| compound | space group | functional | remark | density of states within about 0.4 eV of the Fermi level [states/eV per atom] | spin polarisation near the Fermi level [%] | largest spin moment on one atom [μB] |
|---|---|---|---|---|---|---|
| Mo4MnB2Si | Fmmm | PBEsol | not the ground state | 0.639 | 13.34 | 1.867 |